Within r²SCAN, the (110) face of lithium gallate in I-42d, #122 (thickness t = 9.5 Å) is found to have a conduction band minimum below the vacuum level of 3.25 eV. Within HSE06+D3(BJ), a 2D sheet of ordered NiSe1.5S0.5 in C2/m, #12 (thickness 1 layer) is found to have a conduction band minimum below the vacuum level of 4.90 eV. Within r²SCAN+SOC, the (001) face of zirconium disulfide in Fd-3m, #227 (thickness t = 10.3 Å) is found to have a conduction band minimum below the vacuum level of 5.16 eV. Within DFT-LDA, a 2D sheet of In1 S4 Sb1 in P2/m, #10 (N = 3 layers) is found to have a conduction band minimum below the vacuum level of 6.24 eV. Within GGA-PBEsol, the (110) surface of cubic BaF2 in Fm-3m (10.9 Å film) is found to have a conduction band minimum below the vacuum level of 0.70 eV. A (100)-oriented film of Ni1 Se1 Si1 (approximately 8 Å thick, with S on the outermost Se sites) was studied in MGGAC, where its conduction band minimum below the vacuum level equals 4.82 eV. As measured, PbTe (cubic, Fm-3m) has an electron affinity of 4.6 eV (298 K). Within r²SCAN+rVV10, the (110) face of B1 lead telluride (thickness t = 13.7 Å) is found to have a conduction band minimum below the vacuum level of 3.88 eV. Within GGA-PBEsol, the (010) face of Hg1 S2 Te3 Zn4 in Cm, #8 (thickness t = 6.2 Å) is found to have a conduction band minimum below the vacuum level of 3.73 eV. Within SG4, the (100) face of Ag2 Ge1 S2 Te1 in Imm2, #44 (thickness t = 4.1 Å) is found to have a conduction band minimum below the vacuum level of 3.67 eV. A 2D sheet of strontium dithionate was studied in HISS, where its conduction band minimum below the vacuum level equals 1.72 eV. The (001) face of wolframite indium niobate (thickness t = 5.1 Å) was studied in HSE, where its conduction band minimum below the vacuum level equals 3.78 eV. Within HSE, the (11-20) face of Pb2 Sr1 Te3 in P-3m1, #164 (thickness t = 11.5 Å) is found to have a conduction band minimum below the vacuum level of 3.32 eV.